Calculated properties

| Crystal | Space group | System | Theory | ΔE_sub [eV] |
|---|---|---|---|---|
| AlIn₅P₅Sb | P3m1, no. 156 | substitutional Si on the P site (Si_{P}) (site 2 of 5), substituted fraction x = 1/15 | r²SCAN | 1.7 |
| Hf₂Ge | I4/mcm, no. 140 | substitutional Nb on the Hf site (Nb_{Hf}), substituted fraction x = 1/16 | PBEsol | 0.3 |
| Cd3ZnS4 | P3m1 | Mn substituting for Zn (site 1 of 2), 1 in 6 | PET-OMat-S (machine-learned potential) | 0.3 |
| SnCa₂Se₄ | Pbam, no. 55 | substitutional Br on the Se site (Br_{Se}) (next to 4 Ca and 1 Sn), substituted fraction x = 1/16 | PBEsol | -0.8 |
| YKSiS₄ | P2₁, no. 4 | substitutional Zr on the Y site (Zr_{Y}), substituted fraction x = 1/4 | PET-OMat-S (machine-learned potential) | 1.8 |
| NiPtIrHf | Pmmm, no. 47 | substitutional Ga on the Pt site (Ga_{Pt}), substituted fraction x = 1/8 | PBEsol | 0.2 |
| stannite SnHgCu₂Te₄ | - | substitutional Pd on the Cu site (Pd_{Cu}), substituted fraction x = 1/8 | PET-OMat-S (machine-learned potential) | 0.0 |
| Co₃RuSc₄ | P4/mmm, no. 123 | substitutional Lu on the Sc site (Lu_{Sc}) (next to 8 Co), substituted fraction x = 1/16 | PBEsol | 0.3 |